{"compound": "NiCo2Sn2", "space_group": "P3m1", "method": "LDA", "DOS within ~0.2 eV of E_F [states/eV per atom]": 0.925}
{"compound": "CaPdZnGa2", "space_group": "I-4m2", "method": "PET-OMat-S (machine-learned potential)", "remark": "without LO-TO splitting", "highest optical phonon frequency at Γ [1/cm]": 204}
{"compound": "Cs2K2BeSb2", "space_group": "R-3m", "method": "PET-MAD-S 1.6 (machine-learned potential)", "enthalpy of formation [eV/atom]": -0.50}
{"compound": "La3FeSb", "space_group": "P4mm", "method": "HSE06", "average volume per atom [A^3/atom]": 28.9}
{"compound": "CuNCO", "space_group": "Cmcm", "method": "rVV10", "remark": "without LO-TO splitting", "highest optical phonon frequency at Γ [1/cm]": 2109}
{"compound": "Ca2Zn3SSe4", "space_group": "R3m", "method": "LDA", "hole eff. mass (directional harmonic avg.) [mₑ]": 0.489}
{"compound": "CuAlSeS", "space_group": "Pm", "method": "r²SCAN", "density [g/cm3]": 3.343, "mean nearest-neighbor separation [Å]": 2.210, "lattice parameter a [Å]": 5.751, "b-axis lattice constant [Å]": 6.034, "unit-cell parameter c [Å]": 5.771, "β (conventional cell) [degrees]": 90.09}
{"compound": "WCrSi2C4", "space_group": "P3m1", "method": "PBEsol+SOC", "computed bandgap [eV]": 0.00}
{"compound": "SnSi2", "space_group": "I-4m2", "system": "-1% biaxial strain in the (001) plane", "method": "PBEsol on HSE06 bands with spin–orbit coupling", "remark": "doubtful", "isotropically averaged electron mobility μ_e at 300 K [cm2/V·s]": 482.2, "average electron mobility μ_e parallel to the strain plane at 300 K [cm2/V·s]": 661.3, "electron mobility μ_⊥ (perpendicular to the strained plane, T = 300 K) [cm2/V·s]": 123.9, "hole mobility μ_⊥ at 300 K (perpendicular to the strain plane) [cm2/V·s]": 4794}
{"compound": "ScSbSe3", "space_group": "P21/m", "method": "HSE06+D3(BJ)", "effective mass of electrons [mₑ]": 0.66}
{"compound": "Cs3K2AgSb2", "space_group": "R-3m", "system": "-4.5% biaxial strain in the (0001) plane", "method": "PBEsol", "average volume per atom [A^3/atom]": 37.1}
{"compound": "ScRh3B2", "space_group": "P6/mmm", "system": "+1.5% shear strain between [0001] and [1-100]", "method": "PET-OMAD-S (machine-learned potential)", "elastic strain energy [meV/atom]": 0.924, "shear stress [GPa]": 1.616}